Calculated properties

formula  theory  formation energy relative to the atom in crystalline Si [eV]
Si diffusion via the O–Si⁴⁺–O path at the +3.2%-strained SiO2/Si(110) interface (model A, hop around site 1, ∠Si–O–Si = 125° and 138°)  DFT-HSE06  3.65